Simulation summary

Crystal & System & Functional & Remark & Isotropic part of the 69Ga hyperfine tensor at the atom with the largest spin, charge state 0 [MHz] \\
\hline
N-vacancy defect near the interface of pseudomorphically strained Al0.5Ga0.5N on GaN(0001) & Al0.5Ga0.5N side of interface 1, which is the Ga-polar (0001) face of GaN, 3.5 Å in, 2 Al + 2 Ga nearest neighbours & DFT-HSE06 & one site in one model; this method missed its lab check & 1593.9 \\